Computed values

Compound & Space group & System & experimental value & Functional & Remark & Result \\
\hline
Ac₂CoSnO₆ & No. 12 & - & - & LDA+U & not the ground state & largest on-site spin moment 2.737 μB \\
CsAuC2 & C2/m & - & - & WC & - & theoretical bandgap energy 2.45 eV \\
(110)-oriented Co₂PtNiAl₂ surface & No. 99 & 5.9 Å film & - & vdW-DF2 & - & workfunction 5.20 eV \\
Sr3TaTi2O9 & P-3m1 & neutral Ta-on-Sr antisite (site 1 of 2), 45-atom cell & - & r²SCAN+SOC & - & average DOS within approximately ±0.4 eV of the Fermi level 0.223 states/eV per atom \\
(101)-oriented Ba₅Sr₄Mg surface & No. 123 & 12.9 Å film & - & r2SCAN & - & workfunction 2.39 eV \\
La₂Pt₄Ga₃Si & No. 115 & neutral Si on the Ga site (4-fold site), 30-atom cell, from the pure elements & - & r2SCAN & - & formation enthalpy -0.27 eV \\
(010)-oriented Ca₆AgGa₅ surface & No. 65 & 7.7 Å film & - & HSE06 & - & workfunction 3.47 eV \\
HfTa₂Ge₂ & No. 127 & - & - & r2SCAN & - & elastic tensor component C33 296.1 GPa; elastic tensor component C44 119.2 GPa; Poisson's ratio (Hill) 0.254; longitudinal wave speed cL in a polycrystal 4.965 km s⁻¹; shear sound speed (polycrystalline) 2.851 km s⁻¹; elastic Debye temperature θD 366.1 K \\
Ba₂LaAg₅S₆ & No. 12 & Br substituting for S (next to 5 Ag), 1 in 12 & - & r2SCAN & - & substitution energy E_sub 0.85 eV \\
TiRhCu₂ & No. 139 & - & - & PBEsol & - & volume 12.9 Å³ per atom \\
TaIrSi & No. 62 & Mn substituting for Ta, 1 in 8 & - & LDA & - & average DOS within approximately ±0.4 eV of the Fermi level 0.423 states/eV per atom; near-EF spin polarization 7.60 %; net magnetic moment of the simulation cell (spin only) 2.723 μB; largest on-site spin moment 2.957 μB \\
ScBiSb₂Te₆ & No. 160 & - & - & EV93 & - & theoretical widest gap in the density of states around EF 0.697 eV; theoretical gap between the highest occupied and lowest unoccupied levels 0.697 eV \\
CaMgAg₂Au₃ & No. 5 & - & - & PBEsol & - & volume 19.0 Å³ per atom \\
(100)-oriented Cs₃AuGe₄ surface & No. 59 & 17.8 Å film & - & SevenNet-0 (machine-learned potential) & - & surface energy per unit area 0.10 J m-2 \\
TiTa₂Mo₅ & No. 139 & - & - & HSE03 & - & average DOS within approximately ±0.4 eV of the Fermi level 0.740 states/eV per atom \\
ZrCu₆Ga₆ & No. 71 & Mn substituting for Cu (site 1 of 2), 16.7% Mn & - & TPSS & - & average DOS within approximately ±0.4 eV of the Fermi level 0.404 states/eV per atom; near-EF spin polarization -21.92 %; net magnetic moment of the simulation cell (spin only) 3.179 μB; largest on-site spin moment 2.975 μB \\
Cs₂TeI₄ & No. 139 & neutral Cs vacancy, 28-atom cell & - & PBEsol+D3(BJ) & - & theoretical widest gap in the density of states around EF 1.499 eV; theoretical gap between the highest occupied and lowest unoccupied levels 0.000 eV \\
Au₄InSnSb₂ & No. 139 & Cd substituting for Au (next to 2 In, 2 Sb and 2 Sn), 1 in 16 & - & r²SCAN-L & - & average DOS within approximately ±0.4 eV of the Fermi level 0.462 states/eV per atom \\
(10-10)-oriented Sr₂PtIn₆ surface & No. 164 & 11.2 Å film & - & HSE06 & doubtful: it includes the strain energy of another functional's geometry & surface energy per unit area 0.49 J m-2 \\
VMn₃Te₈ & - & isolated sheet & - & r2SCAN & - & workfunction 5.01 eV \\
(111)-oriented Ba₆Sr₂Pd surface & No. 225 & 21.6 Å film & - & r²SCAN+SOC & - & surface energy per unit area 0.28 J m-2 \\
TiMnRuAl & F-43m & Zn substituting for Mn, 1 in 8 & - & r2SCAN & doubtful & substitution energy E_sub -0.11 eV \\
(010)-oriented InAlN₂ surface & No. 33 & 13.3 Å film & Al0.5In0.5N (alloy, wurtzite, P63mc): optical gap = 2.56 eV (film, sputtered on sapphire, degenerate n-type 10^20-10^21 cm-3, Burstein-Moss shifted) & HSE06 & - & theoretical bandgap energy 2.51 eV \\
ZrTi₂SnS₈ & No. 156 & Se substituting for S (site 2 of 8), 1 in 24 & - & MN15-L & - & theoretical widest gap in the density of states around EF 0.805 eV; theoretical gap between the highest occupied and lowest unoccupied levels 0.805 eV \\
(10-10)-oriented MgCu₅ surface & No. 155 & 5.2 Å film & - & r2SCAN & - & average nearest-neighbor distance ⟨dNN⟩ 2.448 Å; separation of the film's two opposite outermost atomic planes 4.418 Å; shortest nearest-neighbor distance 2.374 Å \\
LaZrSi & P4/nmm & (100) surface, 6.4 Å film & - & r2SCAN & - & average DOS within approximately ±0.2 eV of the Fermi level 1.299 states/eV per atom \\
Zr2Ni3CuGa2 & P3m1 & (11-20) surface, 4.1 Å film & - & HSE06 & - & workfunction 4.25 eV \\
Mn2Co21B6 & Fm-3m & Al substituting for B, 1 in 6 & - & PET-OMat-S (machine-learned potential) & - & substitution energy E_sub 2.25 eV \\
TiTaGe & No. 157 & neutral Ge vacancy (9-fold site), 27-atom cell & - & r2SCAN & - & average DOS within approximately ±0.4 eV of the Fermi level 0.577 states/eV per atom \\
(11-20)-oriented Ba₂ZnAl surface & No. 160 & 6.7 Å film & - & PET-MAD-S 1.6 (machine-learned potential) & - & surface energy per unit area 0.50 J m-2 \\
Ga₃Al₄P₆Sb & No. 160 & neutral P vacancy (site 2 of 6), 42-atom cell & - & r2SCAN & - & average nearest-neighbor outward relaxation at the defect site -0.284 Å; greatest distance moved by any host atom 0.605 Å \\
tin(II) oxide (SnO) & - & N substituting for O in a sheet, 25% N & - & WC & - & average DOS within approximately ±0.4 eV of the Fermi level 0.432 states/eV per atom \\